Computed values

We ran PBEsol ΔSCF on r²SCAN+rVV10 geometries on an O atom (in C5H8InO3; bonded to H and In, and to In of the surface; donating an H bond to O) of the adsorbed product of the step O-In(acac)2* + H2O → O-In(OH)(acac)* + Hacac (earlier: In(acac)3 binds at O-H and loses acac as Hacac) on amorphous InGaZnO4 with 6.9 OH per nm² (coverage 0.86 per nm²) (remark: not checked against measurements; one small patch, and a learned potential made the glass; the surface is metastable, as it has a lower form; the product may have lower forms) and found that its O 1s binding energy shift relative to O bonded to 2 H in gas-phase H2O is -4.36 eV.
We ran HSE06 ΔSCF on r²SCAN geometries on the O atom (of those within 4 Å) whose 1s level changes most at interstitial H (charge -1) in amorphous In-Ga-Zn-O (In:Ga:Zn = 1:4:1) (remark: not checked against measurements; a learned potential made the glass; without the cell's charged background, about 0.2 eV higher per unit of positive charge; some sites include a lasting rearrangement of the glass; most sites probably have a lower form) and found that its O 1s core-level shift (CLS) from the mean O 1s binding energy of the defect-free film, averaged over the 4 sites with 1 In and 2 Ga nearest neighbours is -0.53 eV and its O 1s core-level shift (CLS) averaged over the 4 sites with 1 In, 2 Ga and 1 Zn as bonded neighbours, referenced to the mean O binding energy in the defect-free film is -0.22 eV.
We ran r²SCAN ΔSCF on HSE06 geometries on an O atom (bonded to 2 Al at 1.94 to 1.96 Å and 2 Ga at 2.01 to 2.07 Å; 4.4 Å from the defect's centre; 0.8 Å into the amorphous Al2O3 from the interface at the Ga face (0001) of GaN) at an N vacancy with added 2 F (charge +1; 1.1 Å into the GaN from the interface at the Ga face (0001) of GaN) in a stack of GaN(0001)–Al2O3 interface structure (remark: atoms' shifts narrowly missed their lab check; one small model of the interface; the glass has partly ordered; includes a wider rearrangement of the stack) and found that its O 1s BE shift vs. the same atom without the defect is 0.48 eV.
We ran LAK ΔSCF on r²SCAN geometries on an O atom (neighbours Ga at 1.81 Å (which has 4 O), Zn at 2.06 Å (3 O), In at 2.44 Å (6 O), In at 2.44 Å (6 O); 3.13 Å from the defect) at an O vacancy with one H 2.1 Å away (charge -1; as H on metal; the missing O was bonded to 3 In and 1 Zn; the metals nearest to the vacant site are Zn at 1.7 Å, In at 1.7 Å, In at 2.1 Å, In at 2.6 Å and Zn at 3.6 Å) in amorphous In-Ga-Zn-O (In:Ga:Zn = 2:1:2) (remark: not checked against measurements; a learned potential made the glass; it may ionize in a larger cell; metals trap two of the electrons, and in HSE06 such forms are almost never as stable as charge +1; without the cell's charged background, about 0.2 eV higher per unit of positive charge) and found that its O 1s core-level shift (CLS) from the mean O binding energy in the pristine film is 0.14 eV.
When an O atom (neighbours Ga at 1.87 Å (which has 4 O), Ga at 1.88 Å (5 O), Ga at 1.91 Å (5 O)) in amorphous indium gallium oxide with an atomic In:Ga ratio of 1:5 (melt-quench model no. 7, without defects) is calculated with HSE06 ΔSCF on r²SCAN geometries (remark: not checked against measurements; a learned potential made the glass), the O 1s core-level shift (CLS) from the mean O binding energy in the pristine film is 0.65 eV.
When an O atom (neighbours Zn at 2.08 Å (which has 4 O), In at 2.17 Å (6 O), In at 2.18 Å (6 O), In at 2.29 Å (5 O)) in amorphous In-Ga-Zn-O (In:Ga:Zn = 5:1:3) (melt-quench model no. 5, without defects) is calculated with HSE06 ΔSCF on r²SCAN geometries (remark: not checked against measurements; a learned potential made the glass), the O 1s core-level shift (CLS) from the mean O binding energy in the pristine film is -0.22 eV.
We ran HSE06 ΔSCF on r²SCAN geometries on an O atom (neighbours Ga at 1.90 Å (which has 5 O), In at 2.12 Å (5 O), In at 2.18 Å (6 O)) in amorphous indium gallium oxide with an atomic In:Ga ratio of 3:1 (melt-quench model no. 8, without defects) (remark: not checked against measurements; a learned potential made the glass) and found that its O 1s core-level shift (CLS) from the mean O binding energy in the pristine film is -0.15 eV.
We ran LAK ΔSCF on r²SCAN geometries on an O atom (neighbours Ga at 1.82 Å (which has 4 O), In at 2.11 Å (5 O), In at 2.18 Å (5 O); 3.09 Å from the defect) at an O vacancy (charge 0; the missing O was bonded to 2 In and 1 Ga; nearest metals Zn at 1.5 Å, Ga at 1.8 Å, In at 2.2 Å, In at 2.4 Å and In at 3.7 Å) in amorphous In-Ga-Zn-O (In:Ga:Zn = 1:2:1) (remark: not checked against measurements; a learned potential made the glass) and found that its O 1s core-level shift (CLS) from the mean O binding energy in the pristine film is 0.03 eV.